DFT results

When a C atom (in C2H5; bonded to 3 H and C) of reacted GaEt3 (split into C4H10Ga (on O) and C2H5 (on Mo)) on O(2×1)/Mo(110) with threefold-hollow adsorption at θ_O = 0.5 (surface coverage 0.89 nm⁻²) is calculated with RPBE ΔSCF on r2SCAN+rVV10 geometries (remark: its lab check passed, but had no case like this; other products may be lower), the C 1s core-electron binding energy (CEBE) from EF on a scale anchored to one measured line is 284.29 eV.
When the hydrogen–lead neutral-atom pair in isolation (lowest electronic state found, relative to the separated-atom limit) is calculated with scalar-relativistic PBE0 (remark: not checked against measurements), the interatomic potential at 0.3 Å is 557.7 eV, the interatomic potential at 0.35 Å is 387.1 eV and the interatomic potential at 0.4 Å is 275.3 eV.
We ran r²SCAN on an O atom (neighbours Ga at 1.90 Å (which has 3 O), In at 2.14 Å (5 O), In at 2.23 Å (6 O), In at 2.49 Å (6 O); 2.81 Å from the defect) at an O vacancy (charge +1; the missing O was bonded to 2 In and 1 Ga; nearest metals Ga at 2.0 Å, In at 2.3 Å, In at 2.4 Å, Ga at 2.9 Å and In at 3.5 Å) in amorphous In-Ga oxide (In:Ga = 3:1) (remark: a learned potential made the glass; it may ionize in a larger cell; this form is never the stable one in HSE06) and found that its Ns↑ − Ns↓ in the atom's PAW sphere is 0.007 electrons and its spin-up minus spin-down p occupancy of the atom's PAW sphere is 0.028 electrons.
We ran PBEsol on HSE06 geometries on the C_i defect in 3C-silicon carbide (3C polytype, charge +1, spin 1/2, about D2 symmetry, nucleus: Si with 4 C at 1.88 to 1.90 Å, 3.49 Å from the atom with the most spin, mean of 4 alike) (remark: the isotropic part lacks core polarization) and found that its A_iso(²⁹Si) is -3.32 MHz and its b(²⁹Si) (A∥ = a + 2b) is -0.32 MHz.
When the band of the Si-H stretch of SiH3 bonded to Si (2 modes per cell) at the reacting site after the step Si2H6(g) → Si2H5* + H* (at two bonded surface atoms (bare Ge and bare Ge)) on Ge(110) slab with H atoms on the remaining surface sites (1.4 nm² supercell) is calculated with r2SCAN+rVV10 (remark: the product may have lower forms), the intensity-weighted band centre (harmonic) is 2198 cm-1, the anharmonicity-corrected wavenumber (Morse model) is 2120 cm-1 and the harmonic vibrational frequency upon H-to-D isotopic substitution is 1574 cm-1.
When aqueous [Fe(CN)2(H2O)4] (octahedral, quintet, ligand bound by 2 C; ligand, in any protonation state: cyanide) is calculated with ωB97M-V/SMD//B3LYP-D4 with no outer waters, the orbital energy of the HOMO is -8.646 eV, the E(LUMO) (may correspond to a diffuse state) is 0.676 eV, the gas-to-solution transfer energy (continuum solvent model) is -161.3 kJ/mol and the dipole moment μ is 3.47 D.
When a surface Ru atom (bonded to H, 6 Al and 4 Ru; level with the adsorbate-free surface's top heavy atom) beside intact adsorbed Ru(EtCp)2 on bare (110) face of RuAl (surface coverage 1.00 nm⁻²) is calculated with r2SCAN ΔSCF on r2SCAN+rVV10 geometries (remark: its lab check passed, but had no case like this; partly dissociated, with a bond stretched by over 18%; its calibration, in a metal, may not carry over; at best metastable, as a reacted form is lower), the Ru 3d5/2 core-electron binding energy (CEBE) from EF on a scale anchored to one measured line is 278.61 eV.
We ran r2SCAN+rVV10 on Hf(OiPr)4 adsorbed on TiN(111), with a full layer of O in the places of the next N, and H on one O in three (adsorbed as the whole molecule, 0.62 per square nanometre) (remark: an idealized termination) and found that its total Bader charge summed over the adsorbate atoms, net of nuclear charge is 0.13 e and its change in work function on adsorption (ΔΦ) is -0.31 eV.
When AlCl3 adsorbate on a bare α-Al2O3(0001) slab (adsorbed as the whole molecule, 0.73 per square nanometre) is calculated with ωB97M-V//r2SCAN+rVV10 (remark: not checked against measurements; counts from the monomer, though the vapour can be largely dimers), the binding energy to the surface (negative if bound) is -5.67 eV.
When the band of the Ge-H stretch of GeH bonded to Ge and two Si (2 modes per cell) at the reacting site before the step H* + H* → H2(g) (at the two atoms of one dimer (Ge-H and Ge-H)) on otherwise pristine 2×1-reconstructed silicon (001) surface (2.4 nm² supercell) is calculated with GGA-PBEsol (remark: not checked against measurements), the per-cell infrared absorption intensity for light polarized normal to the surface is 35 km/mol.
We ran rev-vdW-DF2 on CH2CHOH adsorbed on W(110) and found that its O-H bond length of the adsorbed species is 0.98 Å.
When the gas-phase reaction BCl2Br → BCl2 + Br is calculated with a collision-limit estimate on CCSD(T)//PBE0-D3(BJ) (remark: not checked against measurements), the upper bound on log10(k∞/s⁻¹) at 200 °C is -28.9, the upper bound on log10(k∞/s⁻¹) at 300 °C is -20.9 and the upper bound on log10(k∞/s⁻¹) at 400 °C is -15.4.
We ran rev-vdW-DF2 on the reaction Ru(acac)2(CO)2* + O* → Ru(acac)(CO)2* + CH3C(O)2CHC(CH3)O* on Ru(10-15) (acac: acetylacetonate) (remark: this method puts whole depositions too far uphill) and found that its reaction energy relative to isolated adsorbed species, without coadsorbate interactions is -1.93 eV.
When wurtzite-structure ZnO with 50% of its cation sites occupied by Mg (zero stress, one Zn24Mg24O48 SQS supercell, coherent switching path through the planar layered-hexagonal structure) is calculated with r2SCAN+rVV10, the volume per cation site at the transition state is 22.71 Å3, the c/a ratio at the saddle point is 1.369 and the computed bandgap (at the transition state) is 2.52 eV.
We ran r²SCAN on the Bi_Hf defect in HfSiO4 (hafnium silicate) [#141] (most stable geometry for each charge state) (remark: not checked against measurements) and found that its ε(0/1-) − Ev is 1.40 eV, its pressure coefficient of the energy separation from the VBM up to the (0/-1) level is 38 meV/GPa and its pressure dependence of the (0/-1) level depth below EC, d(EC − ET)/dP is -13 meV/GPa.
When the gas-phase dissociative ionization e⁻ + BMe2(OiPr) → BMe(OiPr)⁺ + CH3 + 2 e⁻ is calculated with CCSD(T)//ωB97X-D3(BJ) (remark: not checked against measurements), the thermochemical onset at 0 K is 9.80 eV.